First-principles data

a-In–Ga–Zn–O with cation ratio In:Ga:Zn = 3:1:1, hydroxyl's O at interstitial H (charge -1; with two electrons trapped on metals) by LAK ΔSCF on r2SCAN geometries (remark: a learned potential made the glass; most sites may ionize in a larger cell; some sites aren't minima in HSE06; most sites include a lasting rearrangement of the glass; most sites are probably less stable than at charge +1) => 1-standard-deviation spread of the O 1s XPS chemical shift over 33 sites 0.51 eV
H₂O₂-driven In–As bond oxidation involving H₃O⁺ in aqueous medium for a cluster mimicking InAs (In(OH)₂(H₂O)-AsH₂), 3 extra explicit H2O, preassociated etchant at 1 mol/L, multistep oxidation by r2SCAN-D4/SMD//B3LYP-D4 (remark: this method missed its lab check; the vibrations don't confirm a saddle; includes the metal's uptake of water; the metal may hold too few waters) => Gibbs free energy of TS3 (In-As bond cleavage) relative to the separated reactants at 25 °C -303.2 kJ mol⁻¹
ordered In₀.₁₂₅Al₀.₈₇₅N (Cm), Li at the In position, alloy with an ordered atomic arrangement by r2SCAN with HSE06 band edges + a polaron self-interaction correction (remark: an unsure finite-size correction; such peaks were too low in GaN) => Eem (radiative e⁻ capture, initial charge -1) 1.67 eV
1.5% biaxially compressed SiO₂/Si(001), Si atom (bonded to 4 O at 1.61 to 1.62 Å; bonded to the added O; 4.7 Å into the amorphous SiO2 from the interface) at interstitial O (charge -1; spin moment 1 μB; 4.1 Å into the amorphous SiO2 from the interface) in a stack by HSE06 (remark: one small model of the interface; includes a wider rearrangement of the stack; atoms move off their sites; a lower structure may be missing) => net charge on Si from ground-state IAO population analysis 1.84 e
reactant complex of the gas-phase protolysis Cu(iPr-amd) + (CH3)3CNH2 → Cu((CH3)3CNH) + HiPr-amd, singlet; HiPr-amd: N,N'-diisopropylacetamidine, iPr-amd: N,N'-diisopropylacetamidinate by PW6B95-D3(BJ)//ωB97X-D3(BJ) (remark: not checked against measurements) => enthalpy change from the free reactants at 298 K -139.7 kJ mol⁻¹
NbC (Fm-3m), Na migration by the interstitial mechanism by PBEsol on r2SCAN geometries (remark: not checked against measurements; the ideal crystal is unstable in this method; sensitive to the numerical settings) => migration barrier in all three dimensions 1.90 eV, transition-state solution energy of Na, highest saddle, vs. elemental bulk Na 11.01 eV, activation energy for migration as a true interstitial, with no stop on a host atom's site 0.82 eV
antipolar orthorhombic (Pbca) Hf0.5Zr0.5O2 with Zn on 3.12% of the cation sites and compensating vacancies on 1.56% of the O sites, clamped to the polar phase's (001) plane at -2% biaxial strain, in its own lowest orientation, one quasi-random Zr16Hf15ZnO63 cell by r2SCAN+rVV10 => mean net Bader charge of Zn 1.37 e, mean net Bader charge of Hf 2.73 e, mean net Bader charge of Zr 2.69 e, mean net Bader charge of O -1.35 e
zincite (zinc monoxide), N at the O position complexed with In at the Zn position, charge +1, spin 1/2, about C1 symmetry, nucleus: Zn with 3 O at 1.93 to 1.96 Å and 1 N at 2.12 Å, 2.12 Å from the atom with the most spin by PBEsol on HSE06 geometries (remark: the isotropic part lacks core polarization) => isotropic hyperfine coupling constant of ⁶⁷Zn -15.2 MHz, ⁶⁷Zn anisotropic hyperfine constant b (A∥ = a + 2b) 7.89 MHz
Zn on Al's site near the interface of amorphous Al2O3 on amorphous InGa3Zn2O8, 0.2 Å into the amorphous Al2O3 from interface 2, at a site bonded to 4 O by TASK (remark: one site in one model; involves a charge at which the stack's own anions bond to each other; the same calculation in HSE06 missed its lab check) => U_eff = E(q+1) + E(q−1) − 2E(q) at q = 0 0.40 eV
diffusion of the interstitial N along the (103)[010] symmetric tilt grain boundary in C11b WSi2 by PBEsol (remark: not checked against measurements) => energy barrier to migration along [010] 0.90 eV, energy barrier to migration along [3̄01] 1.99 eV, minimum migration barrier over directions, relative to the bulk value 0.05 eV, migration barrier in the easiest direction minus the bulk's, plus the segregation energy -1.32 eV
H atom in an interstitial position near the boundary between orthorhombic Hf₀.₅Zr₀.₅O₂(100) and amorphous Al₂O₃, depth 6.5 Å in o-Hf₀.₅Zr₀.₅O₂ (from interface 1), 1 O neighbours at q = +1, 1 Hf + 1 Zr neighbours at q = -1 by HISS (remark: one site in one model; a metastable level in HSE06; the H stays a proton, with its electrons on the stack's own atoms; its depth differs with its charge; the same calculation in HSE06 missed its lab check) => Fermi energy, from the orthorhombic Hf₀.₅Zr₀.₅O₂ VBM, at which charge states +1 and 0 are equally stable 6.11 eV, Fermi energy, from the orthorhombic Hf₀.₅Zr₀.₅O₂ VBM, at which charge states 0 and -1 are equally stable 3.24 eV
the reaction chd* → cyclo[CH2CHCHCHCHCH]* + H* on Mo(110) precovered with 5.3 Br per nm², 1.12 nm² cell, chd: 1,3-cyclohexadiene by harmonic transition-state theory on RPBE//rev-vdW-DF2 (remark: the layer rearranges into a higher form than its reference, and a lower one may exist; may be too fast, as any rise to the separated fragments isn't counted; the reactant is unbound in this method, so this means little) => log10 kf(200 °C) in s⁻¹ 11.2, log10 kf(300 °C) in s⁻¹ 11.5, log10 kf(400 °C) in s⁻¹ 11.8
ZrO₂:(Al,Cl) in the polar Pca2₁ phase, 3.12% cation-site Al and 1.56% anion-site Cl, zero stress, single Zr₃₁AlO₆₃Cl SQS, homogeneous polarization switching via Pbcm, O ions crossing the cation planes by r²SCAN (remark: not checked against measurements) => ferroelectric switching barrier 140.1 meV per formula unit, energy of the polarization-reversed state with respect to the starting state, for a fixed dopant arrangement 0.1 meV per formula unit, spontaneous polarization Ps (half the switched charge along c) 71.4 μC cm⁻²
bare MgO film surface, (100) orientation, reaction WF6 → WF5* + F* (dissociative adsorption), 1.41 nm² supercell by transition-state theory on HSE06-D3(BJ)//r2SCAN+rVV10 (remark: r2SCAN+rVV10 missed its lab check on barriers) => lg(k/s⁻¹), adsorbed state → TS, at 100 °C -4.2, lg(k/s⁻¹), adsorbed state → TS, at 200 °C -0.4, lg(k/s⁻¹), adsorbed state → TS, at 300 °C 2.0, lg(k/s⁻¹), adsorbed state → TS, at 400 °C 3.7
Si₀.₅Ge₀.₅(100)(2×1) with two H per dimer (one on each atom), etch step (*Ge)2(*SiH)Ge• + FNO(g) → (*Ge)2(*SiH)GeF + NO(g) (the dangling bond taking F from FNO), cell area 1.22 nm² by r2SCAN+rVV10 (remark: its k-points omit Γ, so the gap may be too wide; one random arrangement of the alloy) => vacuum-referenced highest occupied eigenvalue of the slab prior to the step -4.99 eV, energy of the lowest unoccupied state of the initial slab, referenced to vacuum -4.10 eV, highest occupied energy level of the slab relative to vacuum after the reaction step and removal of any gaseous product -5.38 eV, vacuum-referenced energy of the slab's lowest unoccupied state after reaction and desorption of any volatile product -3.73 eV
tungsten(IV) sulfide, W primary knock-on atom (PKA), 2H, bonded to 6 S, 150-atom periodic cell, 0 K, lattice optimised with r2SCAN+rVV10, four-index PKA direction [0.69 0.31 -1 -0.51], 31° from the closest bond, path 1.2 Å from the S atom lying 2.1 Å ahead, ER = 17.2 eV (single run) by HSE06 on r2SCAN geometries (remark: not checked against measurements) => stored energy E_stored of the displacement damage after structural relaxation 10.24 eV
bixbyite yttrium sesquioxide, Ni at the Y position, yttrium site having 6 oxygen neighbours, mean distance 2.28 Å, excess of spin-up over spin-down worth 2 μB at charge -1 and 1 μB at charge -2, charge -2 relaxed to a metastable form by HISS (remark: a lower electronic state was found; such values missed their lab check) => vertical photoionisation energy for electron release from charge state -2 2.95 eV
zinc-blende GaAs (F-43m), interstitial Pd, in the lowest form on its migration path by PBEsol (remark: a rival form or path lies close; the same calculation in r2SCAN missed its lab check) => lowest principal elastic dipole moment at charge 0 (positive sign: defect expands the lattice) 5.0 eV, intermediate eigenvalue of the elastic dipole tensor in charge state 0 (positive for lattice expansion) 6.5 eV, maximum eigenvalue of the elastic dipole tensor Pij for q = 0 (positive = expansive) 6.5 eV
gas-phase reaction BH(CH₃)₂ + H₂ → BH₂CH₃ + CH₄ by ωB97X-D3(BJ) => singlet TS entropy relative to isolated reactants (T = 298 K, p = 1 bar) -128.4 J/(mol K), ZPE correction to the singlet barrier height measured from the isolated reactants 24.5 kJ mol⁻¹
titanium diffusion along the (001) Σ5 twist boundary in fcc Rh by PBEsol (remark: the same calculation in r2SCAN missed its lab check) => diffusion activation energy along [310], including any defect formation 2.05 eV, diffusion activation energy along [1̄30], including any defect formation 2.06 eV
aqueous [Ga(C₅H₇NO₄)(H₂O)₃]⁺ ion, octahedral, singlet, ligand bound by 1 amine N and 2 carboxyl O; ligand, in any protonation state: L-glutamate by ωB97M-V/SMD//B3LYP-D4 with no outer waters => partial charge on Ga from IAO population analysis 1.32 e, intrinsic atomic orbital charge on the L-glutamate ligand -1.02 e, average IAO charge per water ligand 0.23 e, IAO partial charge of the most positively charged hydrogen atom 0.451 e
zircon-type ZrSiO₄, P at the Si position complexed with N at the O position, charge -1, spin 1/2, about C1 symmetry, nucleus: P with 3 O at 1.55 to 1.57 Å and 1 N at 1.56 Å, part of the defect, 3.68 Å from the atom with the most spin by HSE06 (remark: this charge is never the stable one; the isotropic part lacks core polarization) => isotropic component of the phosphorus-31 hyperfine tensor 1.05 MHz, dipolar ³¹P hyperfine coupling T (A∥ = A_iso + 2T) 1.81 MHz
pristine Ru(0001), band of the torsion of CH3 bonded to three Ru (one mode per cell) at the reacting site after the step GaMe3 → GaMe2* + Me*, 1.0 nm² surface cell by r2SCAN+rVV10 (remark: such values missed their lab check in r2SCAN+rVV10; the product may have lower forms) => wave number (harmonic) 476 cm-1, harmonic frequency of the deuterated isotopologue (D replacing H) 338 cm-1
w-aluminium nitride, vacancy on the N sublattice complexed with Be at the Al position, charge state 0 by r²SCAN (remark: the vacancy's electrons may be shared out unevenly) => 3-atom average of the N net atomic charge (Bader) at 2.2 Å from the defect center -2.42 e, Al Bader charge averaged over 2 atoms of the type with the lower signed value among 2 types 2.5 Å from the defect center 1.83 e, Bader charge of one Al atom 2.5 Å from the defect center (higher value of the 2 types at that distance) 1.97 e, net atomic charge from Bader analysis for one Al atom 2.9 Å from the center of the defect 2.40 e, net atomic charge from Bader analysis for one N atom 2.9 Å from the center of the defect -2.40 e, net atomic charge from Bader analysis for one Al atom 3.1 Å from the center of the defect 2.40 e